DFT results

Formula & System & Method & Result \\
\hline
aqueous [Ti(C6H4O2)2(H2O)2] & distorted octahedral, singlet, ligand bound by 4 phenolic O; ligand, in any protonation state: catecholate & ωB97M-V/SMD//B3LYP-D4 with no outer waters & HOMO level -7.976 eV; LUMO energy (may be a diffuse state) -0.103 eV; continuum solvation free energy ΔG_solv -152.7 kJ mol⁻¹; total dipole moment 12.67 D \\
[Sr(SO4)(H2O)7] in water & dodecahedral, singlet, ligand bound by 1 sulfuryl O; ligand, in any protonation state: sulfate & ωB97M-V/SMD//B3LYP-D4 with no outer waters & HOMO level -9.703 eV; LUMO energy (may be a diffuse state) 0.372 eV; continuum solvation free energy ΔG_solv -376.0 kJ mol⁻¹; total dipole moment 32.16 D \\
aqueous [Bi(C2H8N2)(H2O)5]³⁺ & distorted pentagonal bipyramidal, singlet, ligand bound by 2 amine N; ligand, in any protonation state: ethylenediamine & ωB97M-V/SMD//B3LYP-D4 with no outer waters & HOMO level -10.766 eV; LUMO energy (may be a diffuse state) 0.363 eV; continuum solvation free energy ΔG_solv -1782.0 kJ mol⁻¹; molecular dipole moment referenced to the center of mass 1.59 D \\
C7H5O3⁻(aq) & singlet, protonated at phenolic O; ligand, in any protonation state: salicylate & ωB97M-V/SMD//B3LYP-D4 with no outer waters & HOMO level -8.452 eV; LUMO energy (may be a diffuse state) 1.069 eV; continuum solvation free energy ΔG_solv -244.0 kJ mol⁻¹; molecular dipole moment referenced to the center of mass 10.91 D \\
[VO(HO2)(O2)(H2O)] in water & roughly pentagonal pyramidal, singlet, ligand bound by 3 O and 1 OH, protonated at coordinated O; ligand, in any protonation state: peroxide & ωB97M-V/SMD//B3LYP-D4 with no outer waters & HOMO level -9.728 eV; LUMO energy (may be a diffuse state) 0.014 eV; continuum solvation free energy ΔG_solv -114.4 kJ mol⁻¹; total dipole moment 7.18 D \\
aqueous species TeO(C2O4)(OH)3⁻ & distorted octahedral, singlet, ligand bound by 2 carboxyl O; ligand, in any protonation state: oxalate & ωB97M-V/SMD//B3LYP-D4 with no outer waters & HOMO level -10.585 eV; LUMO energy (may be a diffuse state) -0.659 eV; continuum solvation free energy ΔG_solv -264.3 kJ mol⁻¹; molecular dipole moment referenced to the center of mass 7.85 D \\
Fe(C2H4O7P2)(H2O)4²⁻ (aq) & octahedral, quintet, ligand bound by 2 phosphoryl O, protonated at alcohol O; ligand, in any protonation state: 1-hydroxyethane-1,1-diphosphonate & ωB97M-V/SMD//B3LYP-D4 with no outer waters & HOMO level -7.859 eV; LUMO energy (may be a diffuse state) 0.668 eV; continuum solvation free energy ΔG_solv -1065.2 kJ mol⁻¹; molecular dipole moment referenced to the center of mass 29.11 D \\
PO3(OH)²⁻ (aq) & tetrahedral geometry, singlet state & ωB97M-V/SMD//B3LYP-D4 with no outer waters & HOMO level -8.875 eV; LUMO energy (may be a diffuse state) 1.120 eV; continuum solvation free energy ΔG_solv -1017.5 kJ mol⁻¹; molecular dipole moment referenced to the center of mass 5.06 D \\
[Co(C5H7O2)(OH)(H2O)2] in water & trigonal bipyramidal, quartet, ligand bound by 2 carbonyl O; ligand, in any protonation state: acetylacetonate & ωB97M-V/SMD//B3LYP-D4 with no outer waters & HOMO level -8.706 eV; LUMO energy (may be a diffuse state) 0.680 eV; continuum solvation free energy ΔG_solv -120.3 kJ mol⁻¹; total dipole moment 7.03 D \\
aqueous [Co(C2H2O2S)(H2O)4] & octahedral, quartet, ligand bound by 1 carboxyl O and 1 thiol S; ligand, in any protonation state: thioglycolate & ωB97M-V/SMD//B3LYP-D4 with no outer waters & HOMO level -7.917 eV; LUMO energy (may be a diffuse state) 0.532 eV; continuum solvation free energy ΔG_solv -234.0 kJ mol⁻¹; total dipole moment 20.38 D \\
[WO2(C2H4NO2)(OH)(H2O)] in water & distorted octahedral, singlet, ligand bound by 1 O on N and 1 carbonyl O, protonated at amide N; ligand, in any protonation state: acetohydroxamate & ωB97M-V/SMD//B3LYP-D4 with no outer waters & HOMO level -9.612 eV; LUMO energy (may be a diffuse state) 0.769 eV; continuum solvation free energy ΔG_solv -158.9 kJ mol⁻¹; total dipole moment 16.06 D \\
[Ni(NH3)3(H2O)3]2+ in water & S = 1 state in an octahedral environment & ωB97M-V/SMD//B3LYP-D4 with no outer waters & HOMO level -10.092 eV; LUMO energy (may be a diffuse state) 0.533 eV; continuum solvation free energy ΔG_solv -847.9 kJ mol⁻¹; molecular dipole moment referenced to the center of mass 4.04 D \\